Simulation summary

PBE0-D3(BJ)/SMD//B3LYP-D4 with no outer waters gives the equilibrium in water between reactants [MoF5(OH)]⁻ + HF and products [MoF6]⁻ + H2O (remark: not checked against measurements, and ωB97M-V/SMD's mean absolute error on binding constants is 8.1 log units) a log10 of the equilibrium constant at 25 °C of 3.4.